First-principles data

| formula | symmetry | method | result |
|---|---|---|---|
| BaPbSnO3 | No. 11 | HSE | calculated minimum direct band gap 1.64 eV; calculated SOC-corrected band gap 1.28 eV |
| Sr2PdH6 | No. 69 | r²SCAN | calculated minimum direct band gap 2.31 eV |